Calculated properties

We ran r2SCAN+rVV10 on In13P11S3 [Cc, #9] and found that its enthalpy of formation is -0.41 eV per atom.
We ran DFT-r2SCAN on the (10-17) surface plane of MgZr2NbO3N3 [R3, #146] (remark: may be polar) and found that its surface energy σ is 1.60 J/m^2.
When MoP [P-6m2, #187] is calculated with r2SCAN+rVV10, the density is 7.35 g/cm^3, the atomisation energy per atom is 5.50 eV per atom and the D(EF) is 0.364 per eV per atom. In the lab, MoP (P-6m2) shows a density of 7.34 g/cm³.
We ran DFT-r2SCAN on Bi3Ni3O11 [Pn-3] and found that its bulk modulus B is 176 GPa.
We ran DFT-r2SCAN on Li2Zn3P2H2 [P3m1] and found that its density is 2.93 g/cm^3, its signed distance to the hull of all other phases (positive above) is 37 meV atom⁻¹ and its D(EF) is 0.05 per eV per atom.
When Zr9C [R3m] is calculated with DFT-r2SCAN, the enthalpy of formation is -0.20 eV per atom.
We ran DFT-r2SCAN on Ni4Pd4Ag [I4/mmm, #139] and found that its enthalpy of formation is 0.01 eV per atom.
We ran DFT-r2SCAN on NbOF [P4/mmm, #123] (remark: the magnetic order is undecided) and found that its largest local moment is 0.62 Bohr magnetons, its magnetization is 0.10 T, its magnitude of the spin polarization at the Fermi level is 49 % and its energy advantage of parallel spin alignment over the best alternative arrangement is 4 meV per magnetic atom.